Computed values

r²SCAN gives CoRh2Ir (space group Pmmm) a PDOS(EF) of cobalt 3d orbitals per eV per atom of Co of 1.34, a PDOS(EF) of rhodium 4d orbitals per eV per atom of Rh of 0.94 and a PDOS(EF) of iridium 5d orbitals per eV per atom of Ir of 1.13.

r²SCAN gives tetragonal LaRh2SnP (space group P4/nmm) a PDOS(EF) of lanthanum 5d orbitals per eV per atom of La of 0.58, a PDOS(EF) of lanthanum 4f orbitals per eV per atom of La of 0.069, a PDOS(EF) of rhodium 4d orbitals per eV per atom of Rh of 0.62, a PDOS(EF) of tin 5s orbitals per eV per atom of Sn of 0.039, a PDOS(EF) of tin 5p orbitals per eV per atom of Sn of 0.27 and a PDOS(EF) of phosphorus 3p orbitals per eV per atom of P of 0.41.

r²SCAN predicts that rhombohedral MnCu8Zn6 (space group R-3) has a PDOS(EF) of manganese 3d orbitals per eV per atom of Mn of 0.47, a PDOS(EF) of copper 3d orbitals per eV per atom of Cu of 0.092 and a PDOS(EF) of zinc 3d orbitals per eV per atom of Zn of 0.006.

r2SCAN+rVV10 predicts that monoclinic Ba3Ga2Sb4 (space group C2/m) has a PDOS(EF) of barium 5d orbitals per eV per atom of Ba of 0.075, a PDOS(EF) of gallium 4s orbitals per eV per atom of Ga of 0.089, a PDOS(EF) of gallium 4p orbitals per eV per atom of Ga of 0.074, a PDOS(EF) of antimony 5s orbitals per eV per atom of Sb of 0.014 and a PDOS(EF) of antimony 5p orbitals per eV per atom of Sb of 0.17.

r²SCAN gives triclinic Ag2Zn3Ga (space group P-1) a PDOS(EF) of silver 4d orbitals per eV per atom of Ag of 0.037, a PDOS(EF) of zinc 3d orbitals per eV per atom of Zn of 0.005, a PDOS(EF) of gallium 4s orbitals per eV per atom of Ga of 0.071 and a PDOS(EF) of gallium 4p orbitals per eV per atom of Ga of 0.33.

r²SCAN gives cubic YRh2Ga (space group Fm-3m) a PDOS(EF) of yttrium 4d orbitals per eV per atom of Y of 0.19, a PDOS(EF) of rhodium 4d orbitals per eV per atom of Rh of 0.099, a PDOS(EF) of gallium 4s orbitals per eV per atom of Ga of 0.003 and a PDOS(EF) of gallium 4p orbitals per eV per atom of Ga of 0.19.

r2SCAN+rVV10 gives monoclinic Na3NpSn2Se6 (space group C2/m) a PDOS(EF) of neptunium 6d orbitals per eV per atom of Np of 0.15, a PDOS(EF) of neptunium 5f orbitals per eV per atom of Np of 0.50, a PDOS(EF) of tin 5s orbitals per eV per atom of Sn of 0.49, a PDOS(EF) of tin 5p orbitals per eV per atom of Sn of 0.026 and a PDOS(EF) of selenium 4p orbitals per eV per atom of Se of 0.33.

r²SCAN gives rhombohedral Sc2Ni3Ru (space group R-3m) a PDOS(EF) of scandium 3d orbitals per eV per atom of Sc of 0.54, a PDOS(EF) of nickel 3d orbitals per eV per atom of Ni of 0.80 and a PDOS(EF) of ruthenium 4d orbitals per eV per atom of Ru of 0.97.

r²SCAN predicts that Sc6Cu5In (space group Cmmm) has a PDOS(EF) of scandium 3d orbitals per eV per atom of Sc of 0.76, a PDOS(EF) of copper 3d orbitals per eV per atom of Cu of 0.10, a PDOS(EF) of indium 5s orbitals per eV per atom of In of 0.022 and a PDOS(EF) of indium 5p orbitals per eV per atom of In of 0.40.

r2SCAN+rVV10 gives La5Sn2NTe (space group P4/mmm) a PDOS(EF) of tellurium 5p orbitals per eV per atom of Te of 0.034.

r²SCAN gives monoclinic K3Ca2PdO6 (space group C2/m) a PDOS(EF) of calcium 3d orbitals per eV per atom of Ca of 0.075, a PDOS(EF) of palladium 4d orbitals per eV per atom of Pd of 2.01 and a PDOS(EF) of oxygen 2p orbitals per eV per atom of O of 0.80.

r²SCAN predicts that PrCr4Al8 (space group I4/mmm) has a PDOS(EF) of praseodymium 5d orbitals per eV per atom of Pr of 0.41, a PDOS(EF) of chromium 3d orbitals per eV per atom of Cr of 0.38 and a PDOS(EF) of aluminum 3p orbitals per eV per atom of Al of 0.14.

r²SCAN gives Hf2Te (space group C2/m) a PDOS(EF) of hafnium 5d orbitals per eV per atom of Hf of 0.78, a PDOS(EF) of tellurium 5s orbitals per eV per atom of Te of 0.006 and a PDOS(EF) of tellurium 5p orbitals per eV per atom of Te of 0.089.

r²SCAN gives trigonal Fe2Ni7 (space group P-31m) a PDOS(EF) of iron 3d orbitals per eV per atom of Fe of 0.58 and a PDOS(EF) of nickel 3d orbitals per eV per atom of Ni of 0.72.

r²SCAN gives orthorhombic Mg3Ni4P4 (space group Immm) a PDOS(EF) of nickel 3d orbitals per eV per atom of Ni of 0.61 and a PDOS(EF) of phosphorus 3p orbitals per eV per atom of P of 0.36.

r²SCAN predicts that orthorhombic Nb6RhC4 (space group Cmcm) has a PDOS(EF) of niobium 4d orbitals per eV per atom of Nb of 0.51, a PDOS(EF) of rhodium 4d orbitals per eV per atom of Rh of 0.60 and a PDOS(EF) of carbon 2p orbitals per eV per atom of C of 0.10.

r²SCAN predicts that orthorhombic NbRhGe (space group Pnma) has a PDOS(EF) of niobium 4d orbitals per eV per atom of Nb of 0.30, a PDOS(EF) of rhodium 4d orbitals per eV per atom of Rh of 0.23, a PDOS(EF) of germanium 4s orbitals per eV per atom of Ge of 0.003 and a PDOS(EF) of germanium 4p orbitals per eV per atom of Ge of 0.043.

r²SCAN predicts that rhombohedral Mg2SnN (space group R-3m) has a PDOS(EF) of tin 5s orbitals per eV per atom of Sn of 0.069, a PDOS(EF) of tin 5p orbitals per eV per atom of Sn of 0.68 and a PDOS(EF) of nitrogen 2p orbitals per eV per atom of N of 0.12.

r²SCAN gives orthorhombic BaCuIn (space group Pnma) a PDOS(EF) of barium 5d orbitals per eV per atom of Ba of 0.25, a PDOS(EF) of copper 3d orbitals per eV per atom of Cu of 0.028, a PDOS(EF) of indium 5s orbitals per eV per atom of In of 0.019 and a PDOS(EF) of indium 5p orbitals per eV per atom of In of 0.20.

r²SCAN predicts that monoclinic Zr4CoRh3 (space group Pm) has a PDOS(EF) of zirconium 4d orbitals per eV per atom of Zr of 0.57, a PDOS(EF) of cobalt 3d orbitals per eV per atom of Co of 0.37 and a PDOS(EF) of rhodium 4d orbitals per eV per atom of Rh of 0.17.

r²SCAN gives orthorhombic Sc3Mg2Ni2 (space group Cmmm) a PDOS(EF) of scandium 3d orbitals per eV per atom of Sc of 0.82 and a PDOS(EF) of nickel 3d orbitals per eV per atom of Ni of 0.28.

r²SCAN predicts that monoclinic Fe3Al2B2 (space group P2/m) has a PDOS(EF) of iron 3d orbitals per eV per atom of Fe of 0.62, a PDOS(EF) of aluminum 3p orbitals per eV per atom of Al of 0.13 and a PDOS(EF) of boron 2p orbitals per eV per atom of B of 0.10.

r²SCAN gives ZrFePd6 (space group P4/mmm) a PDOS(EF) of zirconium 4d orbitals per eV per atom of Zr of 0.31, a PDOS(EF) of iron 3d orbitals per eV per atom of Fe of 0.27 and a PDOS(EF) of palladium 4d orbitals per eV per atom of Pd of 0.20.

r²SCAN predicts that orthorhombic BaBi2F11 (space group Ibam) has a PDOS(EF) of barium 5d orbitals per eV per atom of Ba of 0.074, a PDOS(EF) of bismuth 6s orbitals per eV per atom of Bi of 0.57, a PDOS(EF) of bismuth 6p orbitals per eV per atom of Bi of 0.046 and a PDOS(EF) of fluorine 2p orbitals per eV per atom of F of 0.18.